Q: What does HSE06 at r2SCAN's lattice give for B on Si's site in Si2N2O (Cmc21) (charge +1, C1 symmetry)?
A: The B-O bond distance at the defect site is 1.426 Å.